Relaxed structures from a DFT study of these cases:
- P on Si's site with added H near the interface of SiO2 on Si(001) (model 3)
- P on Si's site near the interface of SiO2 on Si(001) (model 3)

They can include metastable forms and reference structures, such as a clean host or a free molecule. Learned potentials proposed many of the starting structures, and made any amorphous part.

A periodic cell (H6O69PSi132, net moment 1 μB), relaxed in r2SCAN:
208
Lattice="10.8886 0 0 0 10.8886 0 0.5359 0.1607 30.0152" pbc="T T T"
O 2.833 8.214 0.122
O 8.343 2.736 0.225
Si 4.408 4.13 0.627
Si 1.67 7.127 0.57
Si 3.95 9.337 0.603
Si 1.3 1.316 0.695
Si 7.271 1.593 0.748
Si 7.472 7.408 0.748
Si 9.158 9.124 0.727
Si 9.456 3.807 0.813
Si 2.831 5.442 1.827
Si 2.855 0.066 1.939
Si 8.358 5.558 1.946
Si 0.116 8.239 1.937
Si 5.599 8.24 1.923
Si 5.704 2.803 2.034
Si 8.325 10.878 2.072
Si 0.07 2.656 2.157
Si 4.246 6.791 3.237
Si 4.256 1.416 3.302
Si 1.514 4.122 3.307
Si 1.481 9.596 3.312
Si 7.019 4.201 3.363
Si 9.753 6.832 3.357
Si 6.868 9.601 3.387
Si 9.656 1.301 3.495
Si 2.88 8.19 4.603
Si 5.564 0.082 4.743
Si 2.894 2.775 4.668
Si 8.325 2.787 4.728
Si 0.203 5.48 4.721
Si 5.601 5.502 4.687
Si 8.32 8.214 4.668
Si 0.179 10.879 4.781
Si 4.266 4.126 6.044
Si 6.976 6.857 6.044
Si 4.2 9.553 6.028
Si 1.538 1.402 6.054
Si 6.944 1.453 6.079
Si 9.714 4.125 6.069
Si 1.572 6.854 6.054
Si 9.664 9.551 6.095
Si 8.324 0.102 7.422
Si 0.182 2.758 7.408
Si 2.952 5.498 7.418
Si 8.333 5.483 7.41
Si 0.17 8.19 7.407
Si 5.601 8.223 7.377
Si 2.877 10.925 7.415
Si 5.597 2.787 7.454
Si 1.597 4.085 8.722
Si 6.915 9.633 8.719
Si 4.23 1.403 8.784
Si 9.685 1.466 8.812
Si 6.983 4.138 8.812
Si 4.327 6.85 8.806
Si 9.709 6.832 8.763
Si 1.512 9.567 8.772
Si 0.249 5.43 10.033
Si 8.292 8.269 10.002
Si 11.052 0.076 10.112
Si 2.927 8.219 10.102
Si 5.572 0.068 10.151
Si 2.908 2.754 10.174
Si 8.333 2.831 10.231
Si 5.692 5.498 10.225
Si 1.605 6.779 11.383
Si 9.633 9.6 11.369
Si 1.525 1.376 11.521
Si 6.914 1.421 11.544
Si 9.797 4.224 11.524
Si 7.094 6.942 11.514
Si 4.208 9.592 11.522
Si 4.286 4.113 11.559
Si 10.83 7.95 12.505
Si 9.099 6.233 12.611
Si 5.593 8.211 12.824
Si 8.227 10.843 12.82
Si 11.047 2.735 12.864
Si 2.89 5.449 12.897
Si 2.738 10.809 12.944
Si 5.536 2.708 12.969
Si 9.55 1.373 14.096
Si 1.209 9.229 14.06
Si 4.288 6.85 14.217
Si 4.153 1.338 14.328
Si 1.522 4.05 14.262
Si 6.88 9.5 14.276
P 7.252 4.439 14.747
Si 8.944 6.044 14.878
Si 10.765 10.667 15.349
Si 2.705 8.081 15.49
Si 8.36 2.652 15.698
Si 3.034 2.894 15.73
Si 10.987 5.202 15.745
Si 8.103 8.079 15.748
Si 5.51 10.855 15.671
Si 5.697 5.754 15.815
O 1.049 0.651 16.105
Si 3.874 9.592 16.844
Si 4.14 4.537 16.923
Si 1.7 6.482 16.925
Si 9.316 9.666 16.918
Si 7.171 1.079 16.972
Si 10.158 3.415 16.988
O 2.369 2.409 17.204
Si 0.876 1.767 17.268
Si 6.745 7.164 17.411
O 8.248 10.813 17.447
O 2.904 5.495 17.453
H 2.989 10.55 17.555
O 4.927 3.922 18.211
O 1.029 7.173 18.239
O 6.687 1.933 18.28
O 9.957 8.965 18.257
H 9.809 3.778 18.38
Si 5.187 8.55 18.431
O 0.457 0.985 18.618
Si 6.258 3.355 18.926
O 7.492 4.425 18.899
O 9.492 6.398 18.922
Si 10.559 7.634 18.976
Si 7.917 5.992 19.156
O 5.805 9.837 19.262
O 4.541 7.555 19.573
Si 10.97 1.106 20.181
O 5.839 3.082 20.449
O 9.363 1.049 20.473
O 10.962 8.056 20.487
O 0.677 2.507 20.698
O 7.709 6.279 20.754
Si 5.603 10.365 20.783
O 4.638 0.76 20.894
O 0.727 10.674 20.873
O 3.251 2.941 21.06
Si 4.47 7.646 21.191
Si 4.707 2.321 21.311
O 7.047 10.801 21.333
O 1.554 4.905 21.445
Si 10.922 9.339 21.477
Si 8.594 0.191 21.629
Si 1.763 3.285 21.601
O 2.958 7.249 21.604
O 4.906 9.154 21.621
O 9.356 9.658 21.765
O 5.458 6.609 21.929
Si 6.96 6.079 22.183
Si 2.292 6 22.385
O 6.978 4.525 22.655
O 5.197 2.513 22.844
O 0.805 9.023 22.851
O 8.701 1 23.017
O 1.502 2.764 23.105
O 3.478 5.186 23.126
O 7.605 6.957 23.384
O 1.312 6.553 23.54
Si 6.211 3.491 23.648
H 1.959 3.181 23.843
Si 0.625 7.932 24.025
O 9.96 7.642 24.224
Si 8.1 1.204 24.495
O 7.218 2.561 24.499
O 5.365 4.38 24.704
Si 3.93 5.107 24.667
Si 8.516 7.175 24.705
O 7.208 10.785 24.898
O 2.769 4.185 25.327
O 4.037 6.58 25.312
O 1.251 8.477 25.395
O 9.351 1.414 25.499
O 8.645 5.77 25.516
O 7.948 8.346 25.679
O 5.437 8.838 25.709
H 2.748 10.498 25.714
Si 6.889 9.552 25.911
O 0.763 2.696 26.164
Si 4.548 7.663 26.408
Si 2.11 9.384 26.424
Si 10.161 2.226 26.632
Si 2.044 3.562 26.626
O 9.342 3.588 26.975
Si 8.954 5.166 26.987
O 3.256 8.399 27.053
O 3.12 2.606 27.356
O 5.285 4.16 27.422
O 6.946 10.193 27.404
O 5.421 6.836 27.505
O 1.654 4.796 27.582
O 10.189 6.016 27.644
O 1.135 9.989 27.566
O 5.393 1.457 27.724
O 10.354 1.191 27.869
O 7.611 5.344 27.863
Si 4.577 2.82 28.018
Si 6.023 5.45 28.097
Si 6.174 0.243 28.474
Si 0.585 5.548 28.527
Si 11.037 10.781 28.572
O 9.931 9.746 29.16
O 1.374 6.758 29.256
H 7.722 7.329 29.329
O 5.119 10.201 29.278
O 7.237 0.943 29.463
O 4.434 3.11 29.607
O 10.923 4.471 29.589
H 2.343 2.406 29.699
O 5.75 5.384 29.699
O 0.947 0.362 29.893

A periodic cell (H6O69PSi132, charge +1), relaxed in r2SCAN:
208
Lattice="10.8886 0 0 0 10.8886 0 0.5359 0.1607 30.0152" pbc="T T T"
O 8.32 2.704 0.246
O 2.814 8.191 0.154
Si 4.404 4.104 0.628
Si 1.659 7.098 0.601
Si 3.934 9.313 0.623
Si 1.288 1.283 0.712
Si 9.143 9.096 0.743
Si 7.251 1.56 0.769
Si 9.436 3.773 0.829
Si 7.454 7.374 0.767
Si 2.822 5.408 1.844
Si 5.579 8.207 1.94
Si 2.833 0.034 1.968
Si 8.325 5.517 1.968
Si 0.094 8.205 1.968
Si 5.679 2.77 2.056
Si 8.302 10.843 2.095
Si 0.046 2.615 2.173
Si 4.23 1.385 3.327
Si 1.491 4.085 3.318
Si 4.222 6.761 3.259
Si 1.458 9.567 3.345
Si 6.985 4.162 3.402
Si 9.717 6.789 3.377
Si 6.842 9.564 3.406
Si 9.633 1.264 3.517
Si 2.855 8.151 4.634
Si 2.857 2.738 4.69
Si 0.166 5.431 4.735
Si 5.557 5.47 4.723
Si 8.281 8.167 4.688
Si 5.534 0.04 4.763
Si 8.296 2.735 4.761
Si 0.147 10.846 4.816
Si 1.506 1.376 6.09
Si 6.917 1.389 6.111
Si 4.207 4.095 6.076
Si 9.687 4.074 6.099
Si 1.521 6.814 6.065
Si 6.93 6.825 6.082
Si 4.177 9.517 6.061
Si 9.631 9.494 6.11
Si 8.3 5.442 7.423
Si 11.02 8.144 7.434
Si 5.56 8.188 7.439
Si 2.84 10.884 7.438
Si 0.145 2.716 7.469
Si 5.562 2.747 7.451
Si 2.859 5.457 7.451
Si 8.287 10.894 7.455
Si 4.2 1.374 8.781
Si 9.655 1.358 8.828
Si 1.505 4.082 8.82
Si 6.944 4.095 8.804
Si 4.217 6.823 8.821
Si 9.666 6.783 8.791
Si 1.471 9.525 8.796
Si 6.911 9.548 8.819
Si 8.291 8.144 10.126
Si 2.878 2.722 10.175
Si 8.287 2.733 10.182
Si 11.015 5.429 10.165
Si 5.597 5.456 10.165
Si 2.836 8.187 10.171
Si 5.539 10.937 10.16
Si 11.017 10.875 10.177
Si 1.515 1.354 11.517
Si 6.891 1.399 11.547
Si 4.249 4.104 11.54
Si 1.496 6.776 11.515
Si 6.946 6.811 11.539
Si 9.623 9.493 11.492
Si 4.185 9.59 11.521
Si 9.666 4.075 11.554
Si 10.953 8.085 12.829
Si 5.578 8.233 12.815
Si 8.211 10.835 12.81
Si 11.062 2.71 12.862
Si 2.898 5.453 12.889
Si 8.321 5.458 12.935
Si 2.853 10.932 12.945
Si 5.558 2.77 12.989
Si 9.591 1.318 14.054
Si 1.43 9.439 14.131
Si 1.557 4.061 14.229
Si 4.28 6.888 14.185
P 6.967 4.162 14.332
Si 6.882 9.527 14.263
Si 4.196 1.416 14.414
Si 9.66 6.799 14.359
Si 10.88 10.759 15.391
Si 8.357 2.681 15.513
Si 2.819 8.173 15.522
Si 11.108 5.397 15.6
Si 5.762 5.748 15.64
Si 8.255 8.205 15.657
Si 5.566 10.889 15.691
Si 3.015 2.976 15.775
O 1.062 0.898 16.094
Si 10.079 3.667 16.773
Si 7.228 1.155 16.932
Si 4.217 4.605 16.873
Si 1.798 6.572 16.9
Si 3.99 9.622 16.908
Si 9.405 9.771 16.916
Si 0.784 2.007 17.245
O 2.286 2.64 17.263
Si 6.923 7.112 17.258
O 3.05 5.637 17.409
O 8.358 10.95 17.409
H 3.075 10.556 17.623
O 5.022 4.013 18.148
H 9.661 4.035 18.135
O 6.745 2.004 18.231
O 1.074 7.219 18.202
O 9.986 9.005 18.242
Si 5.366 8.519 18.394
O 11.152 1.207 18.544
Si 6.309 3.409 18.911
O 7.556 4.453 18.916
O 9.56 6.442 18.945
Si 10.618 7.684 18.964
Si 7.991 6.016 19.154
O 5.996 9.798 19.231
O 4.769 7.49 19.527
Si 10.906 1.223 20.145
O 5.836 3.124 20.405
O 9.319 1.161 20.511
O 11.046 8.118 20.455
O 4.679 0.778 20.742
O 0.669 2.592 20.663
O 7.721 6.316 20.733
Si 5.656 10.383 20.721
O 0.699 10.761 20.739
O 3.252 2.934 21.026
Si 4.555 7.646 21.14
Si 4.716 2.32 21.25
O 1.59 4.948 21.4
Si 10.943 9.427 21.408
O 7.042 10.86 21.368
O 3.03 7.244 21.476
O 4.912 9.184 21.524
Si 8.596 0.233 21.643
Si 1.777 3.329 21.574
O 9.362 9.696 21.658
O 5.514 6.663 21.976
Si 7.008 6.093 22.187
Si 2.327 6.056 22.324
O 6.981 4.532 22.636
O 5.22 2.488 22.779
O 0.806 9.156 22.799
O 8.743 0.953 23.069
O 1.501 2.807 23.073
O 3.474 5.232 23.113
O 1.342 6.679 23.432
O 7.707 6.948 23.368
Si 6.206 3.479 23.611
H 1.946 3.213 23.825
Si 0.667 8.046 23.967
O 10.015 7.734 24.244
Si 8.091 1.193 24.521
O 7.214 2.552 24.464
O 5.335 4.344 24.665
Si 3.916 5.105 24.655
Si 8.584 7.203 24.707
O 7.182 10.787 24.925
O 2.741 4.192 25.31
O 4.042 6.559 25.332
O 1.35 8.587 25.307
O 9.319 1.414 25.547
O 8.728 5.798 25.516
O 7.956 8.349 25.674
O 5.437 8.813 25.724
H 2.821 10.578 25.846
Si 6.883 9.538 25.926
O 0.757 2.678 26.164
Si 4.54 7.647 26.427
Si 2.143 9.422 26.443
Si 2.035 3.554 26.618
Si 10.157 2.224 26.658
O 9.357 3.599 26.996
Si 8.972 5.178 26.994
O 3.249 8.389 27.067
O 3.122 2.604 27.339
O 5.294 4.14 27.422
O 6.932 10.163 27.428
O 5.398 6.822 27.537
O 1.637 4.772 27.593
O 1.101 9.955 27.565
O 5.382 1.434 27.736
O 10.186 6.022 27.692
O 7.606 5.357 27.833
O 10.359 1.189 27.897
Si 4.574 2.805 28.013
Si 6.023 5.434 28.1
Si 6.155 0.217 28.489
Si 0.581 5.522 28.555
Si 11.027 10.76 28.582
O 9.916 9.735 29.185
O 1.376 6.723 29.29
H 7.704 7.294 29.35
O 5.096 10.183 29.301
O 7.213 0.913 29.489
O 4.423 3.095 29.604
O 10.913 4.445 29.618
H 2.344 2.383 29.73
O 5.766 5.347 29.709
O 0.957 0.323 29.901

A periodic cell (H6O69PSi132, charge +1), relaxed in r2SCAN:
208
Lattice="10.8886 0 0 0 10.8886 0 0.5359 0.1607 30.0152" pbc="T T T"
O 2.842 8.227 0.124
O 8.354 2.75 0.227
Si 4.422 4.14 0.625
Si 1.679 7.139 0.564
Si 3.96 9.349 0.599
Si 1.311 1.326 0.688
Si 7.284 1.604 0.745
Si 7.485 7.42 0.748
Si 9.171 9.135 0.73
Si 9.467 3.82 0.811
Si 2.844 5.455 1.822
Si 2.868 0.081 1.936
Si 8.371 5.572 1.946
Si 0.131 8.253 1.938
Si 5.612 8.255 1.92
Si 5.722 2.819 2.036
Si 8.34 10.892 2.072
Si 0.084 2.668 2.153
Si 4.259 6.807 3.232
Si 4.27 1.433 3.296
Si 1.528 4.136 3.301
Si 1.496 9.613 3.311
Si 7.037 4.221 3.367
Si 9.767 6.846 3.356
Si 6.88 9.616 3.383
Si 9.672 1.317 3.493
Si 2.899 8.208 4.601
Si 5.58 0.1 4.737
Si 2.91 2.792 4.661
Si 8.348 2.806 4.728
Si 0.22 5.495 4.716
Si 5.617 5.527 4.686
Si 8.334 8.232 4.663
Si 0.196 10.898 4.78
Si 4.284 4.145 6.034
Si 1.588 6.87 6.046
Si 6.99 6.885 6.046
Si 4.217 9.575 6.025
Si 1.56 1.421 6.05
Si 6.961 1.473 6.071
Si 9.74 4.142 6.072
Si 9.678 9.569 6.088
Si 2.895 0.055 7.415
Si 8.343 0.126 7.412
Si 0.218 2.779 7.413
Si 5.613 2.805 7.444
Si 2.975 5.519 7.407
Si 8.349 5.502 7.402
Si 0.187 8.209 7.396
Si 5.62 8.262 7.384
Si 1.64 4.107 8.73
Si 9.725 6.851 8.748
Si 6.936 9.681 8.73
Si 4.252 1.427 8.784
Si 9.712 1.48 8.799
Si 6.996 4.156 8.799
Si 4.338 6.879 8.792
Si 1.526 9.584 8.764
Si 0.275 5.454 10.014
Si 8.313 8.297 9.984
Si 0.181 0.089 10.107
Si 2.938 8.241 10.095
Si 5.586 0.118 10.178
Si 2.95 2.768 10.197
Si 8.359 2.85 10.205
Si 5.706 5.527 10.2
Si 1.614 6.799 11.376
Si 9.649 9.612 11.364
Si 1.54 1.393 11.516
Si 9.825 4.232 11.488
Si 7.098 6.972 11.481
Si 4.224 9.61 11.515
Si 6.972 1.471 11.57
Si 4.324 4.173 11.581
Si 9.097 6.234 12.545
Si 10.845 7.968 12.506
Si 5.594 8.215 12.813
Si 8.236 10.832 12.825
Si 11.046 2.739 12.851
Si 2.872 5.463 12.903
Si 2.775 10.845 12.93
Si 5.65 2.835 13.026
Si 9.565 1.359 14.086
Si 1.234 9.252 14.059
Si 4.271 6.865 14.208
Si 1.497 4.051 14.261
Si 6.871 9.491 14.276
Si 4.203 1.391 14.357
P 7.095 4.287 14.762
Si 8.869 5.979 14.778
Si 10.757 10.65 15.352
Si 2.691 8.074 15.502
Si 8.344 2.569 15.71
Si 2.999 2.896 15.74
Si 10.915 5.178 15.726
Si 8.07 8.014 15.721
Si 5.492 10.831 15.681
Si 5.621 5.749 15.828
O 1.032 0.626 16.127
Si 4.083 4.524 16.945
Si 1.646 6.474 16.92
Si 3.854 9.581 16.862
Si 9.302 9.609 16.903
Si 7.143 1.019 16.992
Si 10.12 3.391 16.992
O 2.336 2.4 17.207
Si 0.848 1.746 17.283
Si 6.728 7.129 17.414
O 8.212 10.734 17.428
O 2.829 5.466 17.451
H 2.974 10.546 17.569
O 4.902 3.899 18.203
O 0.996 7.159 18.238
O 9.928 8.926 18.248
O 6.666 1.905 18.275
H 9.766 3.761 18.379
Si 5.176 8.535 18.443
O 0.423 0.975 18.628
Si 6.23 3.327 18.929
O 7.465 4.396 18.88
O 9.47 6.365 18.915
Si 10.529 7.607 18.991
Si 7.899 5.956 19.166
O 5.802 9.818 19.264
O 4.533 7.529 19.569
Si 10.95 1.089 20.201
O 5.816 3.062 20.447
O 9.342 1.029 20.479
O 10.93 8.036 20.492
O 0.663 2.488 20.708
O 7.69 6.249 20.753
Si 5.591 10.346 20.792
O 4.627 0.742 20.889
O 0.711 10.65 20.869
O 3.234 2.918 21.07
Si 4.452 7.623 21.194
Si 4.69 2.3 21.324
O 7.034 10.778 21.342
O 1.538 4.883 21.459
Si 10.907 9.32 21.49
Si 8.579 0.175 21.646
Si 1.748 3.264 21.619
O 2.941 7.222 21.591
O 4.884 9.133 21.613
O 9.342 9.642 21.78
O 5.448 6.592 21.925
Si 6.946 6.059 22.193
Si 2.28 5.98 22.394
O 6.964 4.504 22.652
O 5.193 2.49 22.849
O 0.805 9.002 22.85
O 8.694 0.996 23.022
O 1.491 2.737 23.119
O 3.476 5.174 23.127
O 7.595 6.941 23.384
O 1.309 6.54 23.551
Si 6.203 3.474 23.656
H 1.94 3.155 23.862
Si 0.618 7.919 24.032
O 9.95 7.632 24.211
Si 8.103 1.2 24.507
O 7.215 2.552 24.507
O 5.358 4.368 24.705
Si 3.928 5.102 24.67
Si 8.51 7.165 24.705
O 7.214 10.778 24.904
O 2.765 4.185 25.33
O 4.045 6.577 25.307
O 1.234 8.469 25.402
O 9.357 1.417 25.503
O 8.645 5.761 25.515
O 7.943 8.335 25.679
O 5.436 8.842 25.712
H 2.742 10.486 25.697
Si 6.891 9.547 25.917
O 0.768 2.7 26.177
Si 4.548 7.663 26.405
Si 2.107 9.38 26.419
Si 10.165 2.23 26.639
Si 2.05 3.565 26.636
O 9.343 3.589 26.984
Si 8.96 5.167 26.989
O 3.252 8.393 27.047
O 3.13 2.612 27.364
O 5.294 4.168 27.426
O 6.955 10.191 27.41
O 5.423 6.842 27.505
O 1.669 4.803 27.592
O 10.198 6.02 27.638
O 1.143 9.994 27.566
O 5.409 1.466 27.723
O 10.356 1.195 27.876
O 7.621 5.356 27.869
Si 4.59 2.826 28.019
Si 6.032 5.46 28.097
Si 6.186 0.25 28.472
Si 0.594 5.56 28.524
Si 11.047 10.786 28.571
O 9.943 9.752 29.166
O 1.378 6.773 29.257
H 7.738 7.337 29.33
O 5.127 10.215 29.279
O 7.247 0.948 29.468
O 4.452 3.114 29.612
O 10.933 4.489 29.594
H 2.355 2.419 29.696
O 5.759 5.397 29.701
O 0.96 0.369 29.894

A periodic cell (H6O69PSi132, charge +1), relaxed in r2SCAN:
208
Lattice="10.8886 0 0 0 10.8886 0 0.5359 0.1607 30.0152" pbc="T T T"
O 2.785 8.175 0.157
O 8.297 2.684 0.254
Si 4.368 4.085 0.634
Si 1.635 7.081 0.61
Si 3.904 9.3 0.623
Si 1.248 1.273 0.722
Si 9.111 9.074 0.732
Si 7.222 1.548 0.782
Si 9.411 3.751 0.843
Si 7.418 7.353 0.764
Si 2.784 5.386 1.849
Si 5.542 8.184 1.942
Si 2.791 0.01 1.97
Si 8.285 5.494 1.968
Si 0.056 8.18 1.967
Si 5.638 2.746 2.061
Si 8.268 10.815 2.092
Si 10.898 2.592 2.195
Si 4.189 1.359 3.33
Si 1.452 4.066 3.325
Si 4.178 6.736 3.262
Si 1.415 9.542 3.347
Si 6.943 4.138 3.406
Si 9.675 6.765 3.376
Si 6.805 9.54 3.406
Si 9.59 1.233 3.524
Si 2.805 8.123 4.636
Si 2.812 2.711 4.69
Si 0.118 5.405 4.738
Si 5.502 5.435 4.723
Si 8.235 8.136 4.689
Si 8.246 2.699 4.764
Si 0.1 10.812 4.822
Si 5.489 10.897 4.765
Si 1.46 1.348 6.086
Si 6.87 1.352 6.121
Si 9.635 4.042 6.097
Si 4.157 4.056 6.086
Si 1.469 6.786 6.069
Si 6.867 6.796 6.07
Si 4.126 9.487 6.062
Si 9.583 9.458 6.114
Si 8.217 5.397 7.401
Si 10.959 8.104 7.445
Si 5.506 8.156 7.44
Si 2.786 10.854 7.435
Si 5.501 2.695 7.464
Si 10.984 2.681 7.463
Si 2.807 5.427 7.451
Si 8.236 10.849 7.465
Si 4.15 1.311 8.806
Si 9.609 1.32 8.823
Si 1.451 4.052 8.811
Si 6.876 4.053 8.804
Si 9.558 6.742 8.764
Si 4.166 6.79 8.823
Si 1.419 9.498 8.79
Si 6.853 9.503 8.834
Si 10.891 5.377 10.105
Si 8.21 8.086 10.149
Si 2.834 2.693 10.167
Si 8.214 2.672 10.167
Si 5.54 5.42 10.175
Si 2.786 8.165 10.161
Si 10.963 10.836 10.179
Si 5.484 10.863 10.206
Si 1.344 6.768 11.389
Si 1.483 1.32 11.498
Si 9.58 4.012 11.523
Si 4.196 4.073 11.548
Si 9.545 9.458 11.484
Si 6.848 1.345 11.574
Si 6.878 6.742 11.596
Si 4.155 9.487 11.59
Si 2.678 5.422 12.71
Si 10.955 2.627 12.813
Si 10.893 8.073 12.802
Si 8.137 10.744 12.856
Si 2.85 10.932 12.935
Si 5.555 2.753 13.016
Si 8.283 5.383 12.958
Si 5.499 8.083 12.962
Si 9.567 1.212 14.07
Si 1.414 4.032 14.105
Si 3.912 6.788 14.129
Si 1.358 9.494 14.054
Si 9.623 6.758 14.322
Si 4.218 1.403 14.426
P 7.049 4.033 14.425
Si 6.818 9.453 14.369
Si 10.909 10.751 15.42
Si 2.68 8.262 15.452
Si 8.42 2.545 15.563
Si 3.021 3.097 15.561
Si 11.073 5.393 15.564
Si 8.253 8.094 15.692
Si 4.035 5.203 15.85
Si 5.573 10.906 15.812
O 1.113 0.875 16.12
Si 6.198 5.069 16.416
Si 10.132 3.632 16.748
Si 1.751 6.638 16.829
Si 4.029 9.496 16.896
Si 9.493 9.628 16.915
Si 7.358 1.051 17.098
O 2.402 2.777 17.088
O 3.107 5.751 17.118
Si 0.93 2.061 17.215
O 8.437 10.764 17.443
O 6.211 3.818 17.46
Si 7.145 6.962 17.466
H 3.151 10.325 17.775
H 9.673 4.015 18.092
O 10.108 8.88 18.234
O 1.214 7.14 18.268
Si 5.438 8.368 18.376
O 0.503 1.313 18.583
O 7.185 1.796 18.554
Si 6.754 3.325 18.902
Si 10.798 7.655 19.057
O 6.03 9.725 19.128
O 9.8 6.382 19.208
O 7.912 4.37 19.365
Si 8.236 5.981 19.398
O 4.789 7.439 19.556
O 5.592 3.315 19.999
Si 10.986 1.296 20.155
O 9.386 1.158 20.439
O 4.783 0.847 20.501
O 0.394 8.211 20.483
Si 5.703 10.409 20.579
O 0.602 2.701 20.729
O 0.791 10.864 20.809
O 7.835 6.473 20.89
Si 4.713 2.39 21.006
O 3.198 2.9 20.96
Si 4.58 7.708 21.151
O 7.099 10.847 21.236
O 1.639 5.016 21.382
O 4.915 9.273 21.435
Si 11.046 9.502 21.43
Si 8.646 0.211 21.546
O 3.061 7.324 21.521
Si 1.781 3.395 21.577
O 9.437 9.687 21.552
O 5.545 6.769 22.029
Si 2.353 6.116 22.33
Si 7.029 6.193 22.276
O 5.343 2.547 22.488
O 7.001 4.609 22.631
O 0.808 9.233 22.872
O 8.765 0.885 23.001
O 1.546 2.892 23.086
O 3.489 5.269 23.11
O 1.352 6.725 23.43
Si 6.22 3.469 23.494
O 7.659 7.014 23.508
H 1.981 3.308 23.838
Si 0.673 8.077 23.996
O 7.206 2.503 24.326
O 10.026 7.737 24.271
Si 8.104 1.162 24.444
O 5.292 4.213 24.592
Si 3.935 5.078 24.643
Si 8.608 7.229 24.797
O 7.213 10.763 24.907
O 2.725 4.217 25.307
O 4.136 6.512 25.342
O 1.358 8.579 25.349
O 9.321 1.434 25.471
O 8.74 5.802 25.565
O 5.487 8.787 25.719
O 8.027 8.377 25.786
Si 6.913 9.544 25.946
H 2.844 10.565 25.888
O 0.752 2.669 26.136
Si 4.591 7.625 26.43
Si 2.172 9.401 26.477
Si 10.154 2.2 26.616
Si 2.019 3.551 26.603
O 9.358 3.569 26.997
Si 8.968 5.146 27.027
O 3.29 8.357 27.06
O 3.107 2.597 27.315
O 5.268 4.147 27.417
O 6.916 10.191 27.434
O 1.613 4.748 27.599
O 5.441 6.822 27.562
O 1.14 9.918 27.616
O 5.357 1.436 27.739
O 10.167 5.994 27.739
O 10.347 1.131 27.828
O 7.602 5.296 27.868
Si 4.549 2.807 28.005
Si 6.02 5.415 28.121
Si 6.123 0.222 28.498
Si 0.571 5.491 28.579
Si 11.012 10.734 28.575
O 9.897 9.709 29.173
O 1.367 6.699 29.296
H 7.664 7.274 29.348
O 5.066 10.177 29.302
O 7.178 0.911 29.502
O 4.382 3.093 29.594
O 10.915 4.414 29.648
H 2.316 2.374 29.748
O 5.744 5.326 29.725
O 0.892 0.34 29.907
